DFT results

Task: estimate the r2SCAN result for the (111) surface of A15 Mo3Al (Pm-3n) (ending in 3 Mo over Al and, on the other side, ending in Al over 3 Mo).
Answer: mean surface energy 3.32 J/m² and mean tensile surface stress averaged over directions 2.3 N/m

Task: estimate the r2SCAN result for the Heusler Ru2TiSn (100) surface (Fm-3m) (top layer 2 Ru, then TiSn and, on the other side, top layer TiSn, then 2 Ru).
Answer: mean surface energy 2.77 J/m² and mean tensile surface stress averaged over directions 3.3 N/m

Q: What does r²SCAN+rVV10 give for the tetragonal silver indium selenide (101) surface (top layer Ag, then Se and Ag and, on the other side, top layer Se, then In, Se and In)?
A: The mean surface energy is 0.46 J/m² and the mean tensile surface stress averaged over directions is 0.2 N/m.

Task: estimate the r2SCAN result for the Zr8Sn (101) surface (I4/mmm) (top layer Zr2Sn, then 3 Zr and, on the other side, top layer 3 Zr, then 3 Zr).
Answer: mean surface energy 1.75 J/m² and mean tensile surface stress averaged over directions 1.6 N/m